At the r²SCAN+rVV10 shifted to the HSE06 gap level, ZrTiS<sub>4</sub> (zirconium titanium sulfide) (P-3m1) shows a calculated onset above band gap of 0.28 eV, an onset of direct absorption at 10 per μm of 1.85 eV, a direct absorption at 589 nm of 12 per μm and an efficiency of an ideal solar cell 0.5 μm thick by direct absorption of 25.0 %.
At the r²SCAN+rVV10 shifted to the HSE06 gap level, Tl<sub>3</sub>NpBr<sub>7</sub> (thallium neptunium bromide) (Cm) shows a calculated onset above band gap of 0.09 eV, an onset of direct absorption at 10 per μm of 3.17 eV, a direct absorption at 589 nm of 2.6 per μm and an efficiency of an ideal solar cell 0.5 μm thick by direct absorption of 20.8 %.
At the r²SCAN+rVV10 shifted to the HSE06 gap level, Rb<sub>2</sub>PbHg<sub>2</sub>Te<sub>4</sub> (rubidium lead mercury telluride) (C2/m) shows a calculated onset above band gap of 0.41 eV, an onset of direct absorption at 10 per μm of 2.17 eV, a direct absorption at 589 nm of 9.4 per μm and an efficiency of an ideal solar cell 0.5 μm thick by direct absorption of 21.0 %.
At the r²SCAN shifted to the HSE06 gap level, NaIn3S5 (Pbam) shows a calculated onset above band gap of 0.36 eV, an onset of direct absorption at 10 per μm of 3.19 eV, a direct absorption at 589 nm of 0.00 per μm and an efficiency of an ideal solar cell 0.5 μm thick by direct absorption of 10.5 %.
According to r²SCAN shifted to the HSE06 gap, Na<sub>2</sub>LuF<sub>6</sub> (sodium lutetium fluoride) (P1) has a calculated onset above band gap of 0.02 eV, an onset of direct absorption at 10 per μm of 2.46 eV, a direct absorption at 589 nm of 0.00 per μm and an efficiency of an ideal solar cell 0.5 μm thick by direct absorption of 13.2 %.
According to r²SCAN shifted to the HSE06 gap, CuPtIrS4 (Imma) has a calculated onset above band gap of 0.19 eV, an onset of direct absorption at 10 per μm of 1.40 eV, a direct absorption at 589 nm of 20 per μm and an efficiency of an ideal solar cell 0.5 μm thick by direct absorption of 25.4 %.
According to r²SCAN+rVV10 shifted to the HSE06 gap, Ra<sub>2</sub>CdAs<sub>2</sub> (radium cadmium arsenide) (Cmc2<sub>1</sub>) has a calculated onset above band gap of 0.21 eV, an onset of direct absorption at 10 per μm of 2.00 eV, a direct absorption at 589 nm of 12 per μm and an efficiency of an ideal solar cell 0.5 μm thick by direct absorption of 21.2 %.
At the r²SCAN+rVV10 shifted to the HSE06 gap level, NbP<sub>2</sub>S<sub>6</sub> (P1) shows a calculated onset above band gap of 0.02 eV, an onset of direct absorption at 10 per μm of 1.55 eV, a direct absorption at 589 nm of 0.14 per μm and an efficiency of an ideal solar cell 0.5 μm thick by direct absorption of 27.2 %.